First-principles data

formula & space group & system & functional & remark & isotropic ¹⁴N hfcc [MHz] & ¹⁴N anisotropic hyperfine constant b (A∥ = a + 2b) [MHz] & ¹⁴N nuclear quadrupole coupling constant [MHz] & integrated spin magnetization in the atom's Voronoi volume [electrons] \\
\hline
gallium(III) nitride & - & F_N, charge +1, spin 1/2, about Cs symmetry, nucleus: N with 4 Ga at 1.90 to 1.98 Å, 3.29 Å from the atom with the most spin & PBEsol on HSE06 geometries & this charge is never the stable one & 6.38 & 0.59 & 0.43 & 0.016 \\
beta-Si3N4 & P63/m & B on Si's site next to C on Si's site, charge 0, spin 1/2, about C1 symmetry, nucleus: N with 3 Si at 1.75 to 1.76 Å, 2.78 Å from the atom with the most spin & PBEsol on HSE06 geometries & - & 4.99 & 5.06 & -1.59 & 0.094 \\